Formula & System & Theory & Remark & Electron Schottky barrier height with polarization pointing away from the interface [eV] & Electron SBH at the interface on the head side of the polarization vector [eV] & φ$_{Bp}$ at the interface where P points from the electrode into the film [eV] & Hole barrier Φ$_h$ at the interface with positive bound polarization charge [eV] \\
\hline
tetragonal (P4mm) BaTiO$_3$(001) sandwiched between SrO-terminated SrRuO$_3$(001) electrodes under short-circuit conditions & 17 cation planes thick, ending in TiO2, cubic perovskite SrRuO3 strained to fit the film, abrupt single-domain model, with Hf in place of all the outermost cations at its top interface, polarized away from the top interface & LDA on r2SCAN+rVV10 geometries & the same calculation in HSE06 missed its lab check; a band edge may be pinned at the Fermi level & 0.68 & 0.10 & 1.08 & 1.66 \\
shorted metal-ferroelectric-metal structure of Pca2_1 Hf$_{0.5}$Zr$_{0.5}$O$_2$(001) with Ti-terminated TiN(111) as top and bottom electrodes & 8 cation layers thick, ordered alloy, rock-salt TiN strained to match the film, abrupt interfaces, single domain, polarization referenced to cubic fluorite, 1/2 extra F per outermost cation at the top interface, polarization pointing away from that interface & r2SCAN+rVV10 & the same calculation in HSE06 missed its lab check & 0.55 & 0.54 & 4.04 & 4.05 \\
a shorted capacitor of polar (Pca21) Hf0.5Zr0.5O2 (001) between Mo(110) electrodes & 8 cation planes thick, ordered alloy, bcc Mo strained to fit the film, abrupt single-domain model, polarization counted from cubic fluorite, with 1/2 O removed for each outermost cation at its top interface, polarized toward the top interface & r2SCAN+rVV10 & the same calculation in HSE06 missed its lab check & 1.58 & 0.97 & 3.02 & 3.63 \\
a shorted capacitor of polar (Pca21) Hf0.5Zr0.5O2 (111) between Ru(0001) electrodes & 6 cation planes thick, ordered alloy, hcp Ru strained to fit the film, abrupt single-domain model, polarization counted from cubic fluorite, with 1/4 O added for each outermost cation at its top interface, polarized toward the top interface & TASK on r2SCAN+rVV10 geometries & the same calculation in HSE06 missed its lab check & 2.20 & 2.34 & 3.13 & 2.99 \\
short-circuited IrAl(110)/wurtzite AlN(0001)/IrAl(110) capacitor & t$_{FE}$ = 8 cation layers, IrAl (CsCl type) strained to match the FE, single domain, abrupt metal/FE interfaces & PBEsol with a finer k-mesh on r2SCAN+rVV10 geometries & the same calculation in HSE06 missed its lab check; the electrode is strained by up to 5.8%; sensitive to the k-mesh & 2.62 & 2.56 & 1.61 & 1.66 \\
t-PbTiO$_3$(001) (space group P4mm) between Rh-terminated RhAl(001) electrodes in short circuit & single-domain TiO$_2$-terminated slab, 17 cation layers thick, CsCl-type RhAl constrained to the slab's in-plane lattice, abrupt contacts & PBEsol on r2SCAN+rVV10 geometries & the same calculation in HSE06 missed its lab check; the electrode is strained by up to 7.8%; carriers spilled into the film in r2SCAN+rVV10, so barriers and fields reflect a pinned band edge, not the interface & 0.65 & -0.31 & 1.01 & 1.96 \\
tetragonal (P4mm) PbTiO$_3$(001) sandwiched between RuO$_2$-terminated SrRuO$_3$(001) electrodes under short-circuit conditions & 17 cation planes thick, ending in PbO, cubic perovskite SrRuO3 strained to fit the film, abrupt single-domain model, with Ba in place of all the outermost cations at its top interface, polarized away from the top interface & HSE06 band edges on the r2SCAN+rVV10 line-up & this method missed its lab check; sensitive to spin; a band edge is near the Fermi level in r2SCAN+rVV10, so carriers may spill into the film & 2.10 & 0.61 & 0.76 & 2.25 \\
shorted MIM capacitor with a wurtzite AlN(0001) layer and SrMoO$_3$(001) electrodes (SrO termination) & 8 cation planes thick, cubic perovskite SrMoO3 strained to fit the film, single domain & RPBE on r2SCAN+rVV10 geometries & the same calculation in HSE06 missed its lab check; an electrode reconstructed; an interface reacted; sensitive to spin & 3.62 & 0.36 & 0.60 & 3.86 \\